DFT results

DFT (PBEsol) run on orthorhombic WMoRuCo (space group Pmm2) (remark: without LO-TO splitting) finished: top zone-centre optical mode = 244 cm-1
AM05 run on tetragonal Ga3BN2P2 (space group P-4m2), on the lattice of Al3BN2P2 finished: theoretical lowest direct band-gap energy E_dir = 0.415 eV
MACE-MPA-0 (machine-learned potential) run on trigonal ordered ScIn0.5Ga0.5O3 (space group P-3m1), -2% uniaxial strain along [0001] finished: V/N = 12.4 Å3/atom
DFT (PBEsol) run on orthorhombic Y3BiO4Se2 (space group Amm2) finished: hole effective mass (harmonic mean over directions) = 0.617 m₀, GH = 34.50 GPa, polycrystalline Young's modulus (Hill) = 91.51 GPa, highest zone-center phonon frequency of the computed cell = 592.5 cm-1, E_mix (ref. Bi2O2Se and Y2O2Se, both I4/mmm) = 9.219 meV atom⁻¹, ν_VRH = 0.326